First-principles data

When Ni$_2$Cs$_4$Te$_5$S in P1 (gap: HSE06, wavelength: 589, thickness: 500) is calculated with r2SCAN with spin-orbit coupling, by independent particles and with the shift to HSE06's gap, the difference in optical absorption threshold between polarizations including spin-orbit interaction is 0.16 eV, the maximum theoretical photovoltaic efficiency of a 500 nm thick absorber layer including spin-orbit coupling is 30.2 % and the electronic part of the relative permittivity at the IPA level with spin-orbit effects is 7.14.
When W$_6$Sc$_2$CsSi$_6$N$_{18}$ in Amm2 is calculated with r²SCAN (remark: with most of the surface rearranged), the dominant facet family's share of the equilibrium crystal shape (ECS) area is 92 %.